DFT results

| crystal | case | method | mean Bader charge of Mo [e] | mean Bader charge of Zr [e] | mean Bader charge of O [e] |
|---|---|---|---|---|---|
| polar o-phase of ZrO2 (space group Pca2_1) doped with Mo at 12.5% of cation sites and charge-balanced by vacancies on 6.25% of cation sites | relaxed lattice parameters and positions (zero stress), one Zr26Mo4O64 SQS, no configurational averaging | r2SCAN+rVV10 | 2.82 | 2.69 | -1.27 |